| formula | functional | most stable charge with Fermi level in mid gap [e] | highest stable charge [e] | lowest stable charge [e] |
|---|---|---|---|---|
| W_Mo–H_ad defect pair in a free-standing trigonal-prismatic (2H) MoTe₂ monolayer | dielectric-dependent range-separated hybrid r²SCAN | 1 | 1 | -1 |